DFT results

Within r2SCANh, Sr2YSbO6 [Fm-3m] is found to have a theoretical Eg (direct) of 5.54 eV, a density ρ of 5.63 g/cm^3 and an energy above the lowest-energy combination of other phases of 47 meV per atom.
Within r2SCAN+U+rVV10, lepidocrocite (FeO(OH)) [Cmc21] is found to have a density ρ of 4.01 g/cm^3 and an energy above the lowest-energy combination of other phases of 32 meV per atom. As measured, it has a density of 3.961 g/cm³ (lepidocrocite, X-ray).
Ir2BeSi [P4/mmm] was studied in r²SCAN, where its density ρ equals 14.73 g/cm^3, its atomisation energy per atom equals 6.32 eV/atom and its DOS at EF equals 0.247 per eV per atom.
K3AsS4 [I-43m] was studied in HSEsol, where its theoretical energy band gap equals 3.23 eV.